Calculated properties

Sr2Zn2In2GaSn3 (space group C2) / DFT-r2SCAN / crystal density 6.146 g/cm^3 / mean nearest-neighbor separation 2.832 angstrom / unit-cell edge length a 6.782 angstrom / lattice constant b 11.29 angstrom / c-axis lattice parameter 6.809 angstrom / conventional unit cell angle β 94.76 deg
K2BiOF5 (space group I4mm) / DFT-HSE06 / crystal density 3.703 g/cm^3 / mean nearest-neighbor separation 2.194 angstrom / unit-cell edge length a 6.033 angstrom